Q: What does r2SCAN give for LiWN2 [P63/mmc]?
A: The W d-projected density of states at the Fermi level is 0.95 per eV per W atom.